First-principles data

Task: estimate the PBEsol result for a single layer of NbOI2-structured TaOClI with Cl and I alternating on the bridging sites and the metal atoms paired across Cl (geometry optimization started from a polar phase) (remark: not checked against measurements; it has no polar well).
Answer: metal-oxygen chain-axis lattice constant 3.852 Å, unit-cell length along the halogen-bridged direction 7.097 Å, distance between the top and bottom atomic planes 3.90 Å and metal dimerisation, long minus short metal-metal distance across the halogen bridges 1.283 Å

Q: What does HSE06 give for oxygen vacancy (V_O) in amorphous indium titanium oxide with In:Ti = 5:1 (mean over sites, EF = Ec, versus ½O2) (remark: a learned potential made the glass; not checked against measurements; single trapped electrons weren't searched, and may be lower in hybrids; some of its traps are shallow in r2SCAN, and may ionise in a larger cell)?
A: The formation energy in charge state 0 is 3.41 eV.

Task: estimate the r²SCAN-D4/SMD//B3LYP-D4 result for Si-O bond breaking by H2PO4⁻ (aqueous, SiO_xN_y cluster model Si(NH2)3-OSiH3) (associative attack at 1 molar etchant, with 3 more water molecules included explicitly) (remark: this method missed its lab check; the change with temperature is unreliable; probably overstates the barrier, as another protonated group would leave first).
Answer: per-bond log10 TST rate (rate in s⁻¹) for 1 M etchant at T = 80 °C -1.3 and per-bond log10 TST rate (rate in s⁻¹) for 1 M etchant at T = 160 °C 1.5

Q: What does r²SCAN give for a Si dangling bond (Si_3≡Si•) with added O near the Al2O3/Si(001) interface (0.9 Å deep in Si, interface 1, top Al2O3/Si(001) interface) (remark: one site in one model; shallow levels aren't counted; a lower structure may be missing; the passivant also bonds to other atoms)?
A: The q for all EF within the Si band gap is -1 e.

Q: What does HSE06 on r²SCAN geometries give for Zn2SnO4 (P4122) with W at 1.5×10²¹ cm⁻³ on 12.5% of Sn sites (periodic neutral impurities, r2SCAN lattice of the undoped host, spin-orbit coupling neglected) (remark: not checked against measurements)?
A: The valence-band shift ΔEv relative to the undoped crystal, aligned at the host cores is -0.003 eV, the valence-band-edge spectral weight after doping is 98 %, the atom-projected weight of W at the valence band edge EV is 0.2 %, the energy of the minority-spin valence band edge relative to the majority-spin edge is 0.016 eV, the change in CBM energy due to doping, with the host atom cores as reference is 0.144 eV and the retained spectral weight at the conduction band minimum (CBM) is 92 %.

Task: estimate the PBE0-D3(BJ) on r²SCAN+rVV10 geometries result for the reaction Si-OH + CH3OH → Si-OCH3 + H2O of one molecule with one Si-OH bond in amorphous SiO2 with one OH group per six Si atoms (Si36O75H6 model) (single typical site, bond length 1.61 Å, target Si coordination: 4 O, leaving O coordination: 1 H and 1 Si, angle to the bond at O: 122°) (remark: not checked against measurements; the glass is a bond-switching model).
Answer: E(pre-reaction complex) − E(empty glass) − E(free molecule) -0.04 eV

Q: What does r²SCAN on r²SCAN+rVV10 geometries give for reacted W(NtBu)2(NMe2)2 (split into C10H24N3W (on Mo) and C2H6N (on Mo)) on pristine Mo(110) (coverage 0.65 × 10¹⁴ cm⁻²) (remark: other products may be lower)?
A: The surface work function in the presence of the adsorbate is 3.05 eV.

Task: estimate the ωB97M-V/SMD//B3LYP-D4 result for F⁻ attack on a Ti(OH)3-OTi(OH)3 cluster representing TiO2 with Ti–O bond rupture in aqueous medium (1 explicit waters added, 1 mol/L etchant, incoming group attaches to the metal first) (remark: this method missed its lab check; includes the metal's uptake of water; the metal may hold too few waters; with so few waters the separated reactants lie too high, so the etchant seems too reactive; forms with a further bridge, which can be much lower, were left out).
Answer: electronic energy of the pre-reaction complex with respect to the separated reactants -91.2 kJ mol⁻¹, electronic energy of TS1 (Ti–F bond formation) relative to the isolated reactants -76.9 kJ mol⁻¹, ΔE_elec (separated reactants → INT, bond intact, new metal-bound group other than H2O) -114.5 kJ mol⁻¹, electronic energy of the titanium–oxygen bond cleavage transition state (TS2) referenced to the infinitely separated reactants -71.1 kJ mol⁻¹ and product complex (PC) electronic energy relative to infinitely separated reactants -83.8 kJ mol⁻¹

Q: What does LAK on r²SCAN geometries give for an O atom (bonded to 2 In and 2 Zn at 2.01 to 2.15 Å) in a-In–Ga–Zn–O with cation ratio In:Ga:Zn = 1:1:4 (quenched, defect-free, sample ID 5) (remark: such values missed their lab check; a learned potential made the glass)?
A: The ¹⁷O quadrupolar coupling constant C_Q is 1.69 MHz.

Task: estimate the r²SCAN+rVV10 result for the isolated Ni adatom on Rh(111) at an A step (square microfacet) (remark: this method missed its lab check on barriers; the slab's magnetism may be an artefact).
Answer: terrace hopping barrier, upper terrace 0.189 eV, barrier to adatom hopping along the ascending step edge, on the lower terrace side 0.600 eV, energy barrier for an adatom at the upper step edge to descend by exchange with a step-edge atom 0.552 eV and Ehrlich–Schwoebel barrier for exchange (step-descent saddle energy minus terrace saddle energy) 0.463 eV

Q: What does HSE06 ΔSCF on r²SCAN geometries give for an O atom (neighbours Ga at 1.81 Å (which has 4 O), Ga at 1.91 Å (3 O), Zn at 1.94 Å (4 O); 3.16 Å from the defect) at an O vacancy (charge 0; the missing O was bonded to 3 Ga; nearest metals Ga at 1.6 Å, Ga at 1.6 Å, Ga at 2.9 Å, Zn at 3.7 Å and Ga at 3.7 Å) in amorphous Ga-Zn-O with Ga:Zn = 5:1 (remark: not checked against measurements; a learned potential made the glass)?
A: The EB(O 1s) − ⟨EB(O 1s, defect-free film)⟩ is -0.75 eV.

Task: estimate the HSE06 ΔSCF on r²SCAN+rVV10 geometries result for an N atom (in H8NSi3; bonded to 3 Si, and to Ga of the surface) of reacted trisilylamine (split into H8NSi3 (on Ga and O) and H (on Ga)) on clean β-Ga2O3(010) surface (coverage 0.73 × 10¹⁴ cm⁻²) (remark: not checked against measurements; the surface is metastable, as it has a lower form; other products may be lower).
Answer: N 1s binding energy shift relative to N bonded to 3 Si in gas-phase SiH3(NSi2H6) 1.19 eV

Q: What does HISS give for the •As(Ga2As) dangling bond near the Al2O3/GaAs(001) interface with As termination (1.6 Å into the GaAs from interface 2, the lower As-terminated (001) face of GaAs against Al2O3, total charge 0, reaction: As-H + H2O → As-OH + H2) (remark: one path at one site in one model; a route with other bond changes is lower; an end point may not be fully relaxed; more than one step, with one saddle converged; a lower spin state wasn't relaxed; not checked against measurements)?
A: The ETS − [E(neutral passivated site) + E(H2O, gas)] is 2.28 eV.

Q: What does r²SCAN+rVV10//rev-vdW-DF2 give for SiH2I2(ads) → SiH2I(ads) + I(ads) on Si-terminated PtSi(011), axes b < a < c, at an Pt precoverage of 17.7 nm⁻² (surface cell area 1.58 nm²) (remark: the same calculation in rev-vdW-DF2 missed its lab check on clean surfaces' barriers; the saddle is mainly another motion than the bond's breaking; further bonds break past the saddle)?
A: The TS energy vs. gas-phase reactant is -1.37 eV and the transition-state energy relative to that on the clean surface, both referenced to the gas phase is -0.80 eV.

Q: What does r²SCAN ΔSCF on r²SCAN+rVV10 geometries give for a C atom (in C6MoO5; bonded to O and Mo; C-O 1.15 Å, C-Mo 2.05 Å; one of 4 alike) of reacted Mo(CO)6 (split into C6MoO5 (on Si and Ti) and O (on Si and Ti)) on clean C54-TiSi2(001) (coverage 0.64 × 10¹⁴ cm⁻²) (remark: not checked against measurements; the thin slab distorts; the surface is metastable, as it has a lower form; other products may be lower)?
A: The C 1s core-level shift (work function of the adsorbate-free surface added) with respect to C bound to O and Mo in gaseous molybdenum hexacarbonyl is -3.54 eV, the initial-state part of the C 1s shift (relative to C bonded to O and Mo in gaseous hexacarbonylmolybdenum, after adding the adsorbate-free surface's work function) is -1.00 eV and the final-state (screening) part of the C 1s shift (relative to C bonded to O and Mo in gaseous hexacarbonylmolybdenum, after adding the adsorbate-free surface's work function) is -2.54 eV.

Task: estimate the r²SCAN ΔSCF on r²SCAN+rVV10 geometries result for a surface Ga atom (bonded to 3 O, and to N of the adsorbate; 1.2 Å below the adsorbate-free surface's top heavy atom) beside intact adsorbed Ga(NMe2)3 on a-InGaZnO4 (6.9 OH/nm²) (coverage 0.86 × 10¹⁴ cm⁻²) (remark: its lab check passed, but had no case like this; one small patch, and a learned potential made the glass; the surface is metastable, as it has a lower form; a bond of the surface opens).
Answer: Ga 2p3/2 core-level shift with respect to the substrate line 0.48 eV, initial-state contribution to the Ga 2p3/2 core-level shift relative to the substrate peak 0.27 eV and ΔBE_final(Ga 2p3/2) vs. substrate peak 0.21 eV